[r2SCAN-D4//PBE0-D3(BJ)] gaseous [MoI4]2 (remark: a ground state's spin is unsure): energy of the broken-symmetry singlet relative to the quintet = 1.5 kJ/mol
[PBE0-D3(BJ)] gaseous [MoCl4]2 (remark: a ground state's spin is unsure): energy of the broken-symmetry singlet relative to the quintet = 2.0 kJ/mol